Computed values

amorphous InGaZnO4 of low density (4.75 g/cm³), O atom (neighbours In at 2.07 Å (which has 5 O), In at 2.15 Å (6 O), In at 2.17 Å (4 O), In at 2.27 Å (6 O); 2.79 Å from the defect) at an O vacancy (charge +1; the missing O was bonded to 3 In; nearest metals In at 2.0 Å, In at 2.2 Å, In at 2.3 Å, Ga at 3.3 Å and Ga at 3.7 Å)
functional: LAK on r²SCAN geometries
remark: a learned potential made the glass; this form is never the stable one in HSE06
net s spin on the atom (in its PAW sphere): 0.009 electrons
net p spin on the atom (in its PAW sphere): 0.079 electrons

clean Si(100)-p(2×2) with buckled dimers, Si atom (bonded to 3 H and N) of intact adsorbed SiH3(NMe2), at a coverage of 0.85/nm²
functional: r²SCAN ΔSCF on r²SCAN+rVV10 geometries
remark: its lab check passed, but had no case like this; at best metastable, as a reacted form is lower
core-level Si 2p3/2 binding energy (from the vacuum level of the adsorbate-free surface, calibrated to one measured line): 106.25 eV
core-level Si 2p3/2 binding-energy shift (relative to the substrate's own line): 2.01 eV
initial-state part of the Si 2p3/2 shift (relative to the substrate's own line): 0.95 eV
final-state (screening) part of the Si 2p3/2 shift (relative to the substrate's own line): 1.06 eV

α-cristobalite SiO2(101) with 4.9 Q3 silanols per nm², etch step (*O)2SiF2 + HCl(g) → (*O)SiClF2 + *OH (HCl breaking the Si-O back bond; once the site has reacted with 1 HF), 1.63 nm² surface cell
functional: ωB97M-V//r²SCAN+rVV10
remark: not checked against measurements
adsorption energy before reaction (negative if bound): -0.44 eV
reaction energy (from the separated reactants to the product): 0.22 eV
reaction energy (from the separated reactants to the product, at the best site found): 0.08 eV

amorphous HfO2 with 6.7 OH/nm², reaction O-H* + MoO2Cl2 → O-MoO2Cl* + HCl at a full inhibitor layer of trimethoxy(propyl)silane (bound by Si(nPr)(OMe)3 + H* → SiC5H13O2* + CH4O; 2.5 per nm²), 1.19 nm² supercell, gas pressure 10 Pa
functional: transition-state theory on rev-vdW-DF2//r²SCAN+rVV10
remark: not checked against measurements; from a constrained structure, not a true saddle; one patch of a glass that a learned potential made; other bonds change too; with estimated vibrations
log10 of the net rate per site in s⁻¹, ignoring competing reactions (250 °C): -11.4
log10 of the net rate per site in s⁻¹, ignoring competing reactions (400 °C): -9.0
log10 of the net rate per site in s⁻¹, ignoring competing reactions (550 °C): -7.5

H-transfer step from adsorbed MoO2(C2H5)I to the Mo(110) surface, MoO2(C2H5)I* → MoO2(C2H4)I* + H*
functional: harmonic transition-state theory on optB88-vdW//rev-vdW-DF2
remark: the same calculation in rev-vdW-DF2 missed its lab check on barriers
log10 of the forward rate constant in s⁻¹ (200 °C): 6.6
log10 of the forward rate constant in s⁻¹ (300 °C): 7.6
log10 of the forward rate constant in s⁻¹ (400 °C): 8.3
log10 of the backward rate constant in s⁻¹ (300 °C, per site at unit coverages): 2.8

wurtzite-type Al0.67Sc0.33N containing 4.17 at.% substitutional arsenic on an anion basis, zero external stress, random alloy modelled by one Al32Sc16N46As2 SQS, no domain walls
functional: r²SCAN
remark: not checked against measurements
piezoelectric constant e33: 1.95 C/m²
piezoelectric constant e31: -0.58 C/m²
piezoelectric constant e15: -0.24 C/m²
piezoelectric constant e31,f of a clamped film: -1.51 C/m²

clean Ru(0001), C atom (in C2H5S; bonded to 3 H and C) of the adsorbed product of the step EtSH → SEt* + H* (EtSH dissociates at a bond to H), at a coverage of 0.99/nm²
functional: PBEsol ΔSCF on r²SCAN+rVV10 geometries
remark: its lab check passed, but had no case like this; the product may have lower forms
core-level C 1s binding energy (from the Fermi level, calibrated to one measured line): 284.90 eV